hexagonal TaLaO2F4 [P6_3/m] by r2SCAN+rVV10 → ΔE_f -3.87 eV/atom
orthorhombic SnZnAs2P12 [Pnma] by DFT (r2SCAN) → ΔE_f -0.07 eV/atom